Mg$_2$Sn$_2$AsP$_3$ (C2) | r2SCAN + spin-orbit coupling | spin-orbit splitting energy Δ$_0$ of the valence band 0.13 eV | VB spin splitting 1 meV | VB spin-splitting coefficient α 0.14 eV Å | conduction band spin-splitting energy 0.00 meV | spin-splitting parameter α of the conduction band 0.12 eV Å